{"formula": "monoclinic BaIrCu", "sg": "C2/m", "case": "(100) slab, thickness t = 15.9 Å", "xc": "PBEsol", "density of states within about 0.2 eV of the Fermi energy [states/eV per atom]": 0.498}
{"formula": "rhombohedral SrNiAl2", "sg": "R-3m", "case": "(11-20) slab, thickness t = 8.3 Å", "xc": "HSE06", "density of states within about 0.2 eV of the Fermi energy [states/eV per atom]": 0.491}
{"formula": "PtNi3", "sg": "I4/mmm", "case": "(100) surface, 5.4 Å film", "xc": "HSE06", "remark": "doubtful: the cells may be in different spin or electronic states, so their differences needn't come from the stated change", "density of states within about 0.2 eV of the Fermi energy [states/eV per atom]": 0.265, "degree of spin polarisation around E_F [%]": -10.77, "largest on-site spin moment [μ_B]": 1.326}
{"formula": "ScAgSn", "sg": "P-6m2", "case": "(11-20) surface, 9.3 Å film", "xc": "r²SCAN", "density of states within about 0.2 eV of the Fermi energy [states/eV per atom]": 0.753}